ScCuRb2Br6 (Fm-3m) | r2SCAN+rVV10 shifted to the HSE06 gap | optical absorption edge at 10 μm⁻¹ (direct transitions only) 3.68 eV | absorption coefficient at 589 nm from direct transitions 0.00 per μm | maximum theoretical PV efficiency for a 0.5-micrometer-thick absorber (direct absorption only) 0.9 %
YK2SbTe4 (P2/m) | r2SCAN+rVV10 | mean atomic volume 35 Å^3/atom
Y6Sb2Te3S (C2/m) | r2SCAN+rVV10 | heat of formation -1.6 eV/atom
Ag6Pd6Sr (Immm) | DFT-r2SCAN | optical reflectivity R at 450 nm 49 % | optical reflectivity R at 550 nm 53 % | optical reflectivity R at 633 nm 59 % | optical reflectivity R at 650 nm 60 %
Bi5AuCa6 (Cmmm) | r2SCAN+rVV10 | plasma energy 4.77 eV | root mean square (RMS) electron velocity on the Fermi surface 7.98 ×10⁵ m/s | ρλ 18.6 ×10⁻¹⁶ Ω m² | minimum plasma frequency 4.16 eV | Drude plasma energy (maximum over directions) 5.64 eV | ρλ along the most favorable axis 15.2 ×10⁻¹⁶ Ω m²
MgAg5S4 (Immm) | DFT-r2SCAN | Ag 4d projected DOS at the Fermi level (states/eV per Ag atom) 0.19 | S 3p projected DOS at the Fermi level (states/eV per S atom) 0.66
Li2GaAlTe4 (I-4) | r2SCAN+rVV10 | ΔE_hull 1 meV atom⁻¹ | cohesive energy (E_coh) 3.27 eV/atom | volumetric mass density 4.36 g/cm^3 | spin-orbit-corrected formation energy per atom -0.763 eV/atom
MgPd2In4 (R-3m) | DFT-r2SCAN | mean atomic volume 23 Å^3/atom
CsNaF3 (C2/m) | DFT-HSE06 | computed electronic band gap 2.6 eV
HfLa2O5 (Cmcm) | DFT-r2SCAN | energy spacing of the two uppermost valence bands 0.00 eV
Ni5GeSb (P4/mmm) | DFT-r2SCAN | ρλ along the worst axis 13.9 ×10⁻¹⁶ Ω m²
Zn6Au5Ag (Immm) | DFT-r2SCAN | wavelength at the reflectance minimum 430 nm | reflectance at the dip 65 %